[transition-state theory on rev-vdW-DF2 on r²SCAN+rVV10 geometries] one H2 molecule on free-standing monolayer h-BN with a ten-atom hole (two fused rings) whose 8 rim atoms each carry one H, the relaxed defect's two sides differ, and one is called the upper (remark: not checked against measurements; rough, by a factor of ten or more; no tunnelling): log10 of the crossing frequency in s⁻¹ through a single pore from the gas at 1 bar, 25 °C = 6.4, log10 of the crossing frequency in s⁻¹ through a single pore from the gas at 1 bar, 400 °C = 7.3
[DFT (r2SCAN)] an O vacancy near the interface of Al2O3 on Si(001), 6.7 Å into the amorphous Al2O3 from interface 1, the upper (001) face of Si against Al2O3, at a site bonded to 3 Al, Fermi level at the VBM of Si, against O2 molecules (remark: one site in one model; includes a wider rearrangement of the stack; not converged with the cell's size; not checked against measurements): formation energy (q = +1) = 5.55 eV
[r²SCAN+rVV10] antipolar Pbca ZrO2 (201) slab in vacuum (3 cation layers), Miller indices referred to a 10.1 × 5.3 × 5.1 Å cell, clean surface (remark: not checked against measurements; the film left that phase as it relaxed, and what it became depends on the search): interlayer spacing between cation layers 1 and 2 (numbered from the surface, averaged over both faces) = 1.644 Å
[r²SCAN (VASP)] Ge (germanium) in Fd-3m, interstitial He at the (111) extrinsic stacking fault, net charge 0 e: QTAIM charge q(He) on the minimum-energy site in or adjoining the fault = -0.1 e, distance from He to its nearest Ge neighbor at the most energetically favorable site within or next to the fault = 2.664 Å, Q_Bader(He), far from the fault = -0.1 e, minimum He–Ge distance far from the fault plane = 2.505 Å, defect relaxation volume away from the fault, in the bulk-like region = 4.3 Å3
[DFT (r2SCAN)] TiAlN2 in I41/amd, Pt on Al's site, an ordered alloy (remark: not checked against measurements): heat of solution of platinum (references: bulk Pt and bulk Al) = 5.84 eV
[hybrid DFT (HSE06)] HfZrO4 in Pc, W on Hf's site, an ordered alloy, in its lowest form at each charge (remark: not checked against measurements): (+1/+2) thermodynamic transition level above the valence band edge = 3.07 eV, pressure derivative of the (+2/+1) level position above the valence-band maximum = -5 meV/GPa, pressure coefficient of E_C − ε(+2/+1) = 16 meV/GPa
[rev-vdW-DF2] gaseous Ta2(OiPr)8(OMe)2 in the saturated vapor over solid Ta2(OiPr)8(OMe)2, molecular crystal, sp. gr. P-1, Z(primitive) = 1 (remark: this method missed its lab check on differences between like compounds; melting and decomposition are ignored; this method overstates metal-organics' vapor pressures, on average over tenfold; a very soft mode may overstate the entropy and pressure; this functional's sublimation energies depend on the pseudopotentials): vapour-phase mole fraction at the temperature where the vapour pressure reaches 1 Torr = 0.0098
[harmonic transition-state theory on r²SCAN+rVV10//rev-vdW-DF2] CH3C(C)CC(CH2)CH2* dissociation to CH3C(C)CC(CH)CH2* + H* at the (10-15) surface of ruthenium (remark: the same calculation in rev-vdW-DF2 missed its lab check on barriers): log₁₀ of the forward rate constant k_f (s⁻¹) at 200 °C = 7.5, log₁₀ of the forward rate constant k_f (s⁻¹) at 300 °C = 8.4, log₁₀ of the forward rate constant k_f (s⁻¹) at 400 °C = 9.1, lg(k_rev/s⁻¹) at 300 °C, site-normalised, unit coverages = 5.9
[DFT (r2SCAN)] interstitial N at the metastable form of the coincidence interface of Al-terminated θ-CuAl2(001) with Ta-terminated WC-type TaN(0001), most energetically favourable site, 1 impurity atom per 1.08 nm², cell matching 3:15, misorientation 15°, strain on TaN 0.1%/-3.7% (remark: an idealized interface, with no sites tried inside the TaN; the clean interface may be only metastable): d_min(N-Al) at the N solute = 1.88 Å, Bader charge on the N solute atom = -2.55 e, Voronoi cell volume of the N solute = 10.8 Å3
[CCSD(T)//ωB97X-D3(BJ)] the gas-phase dissociative ionization e⁻ + CoHF → CoF⁺ + H + 2 e⁻ (remark: not checked against measurements): thermodynamic threshold energy at 0 K = 11.63 eV
[transition-state theory on r²SCAN+rVV10] amorphous Al2O3 surface with an OH density of 7.2 nm⁻², reaction Ru(tmm)(CO)3 → Ru(tmm)(CO)2* + CO (Ru(tmm)(CO)3 = tricarbonyl(trimethylenemethane)ruthenium) at a full inhibitor layer of bis(dimethylamino)dimethylsilane (bound by SiMe2(NMe2)2 + H* → SiC4H12N* + C2H7N; 1.8 per nm²), less one molecule per cell,, supercell area 1.11 nm², p_gas = 10 Pa (remark: not checked against measurements; an unconfirmed saddle; one patch of a glass that a learned potential made; the slab has a lower form; with estimated vibrations): log10(r_net / s⁻¹) per site at 150 °C, competing reactions neglected = -11.0, log10(r_net / s⁻¹) per site at 250 °C, competing reactions neglected = -9.0, log10(r_net / s⁻¹) per site at 350 °C, competing reactions neglected = -7.6
[ωB97M-V//ωB97X-D3(BJ)] the gas-phase dissociative ionization e⁻ + CFBr2I → CBr2I⁺ + F + 2 e⁻: thermodynamic threshold energy at 0 K = 12.11 eV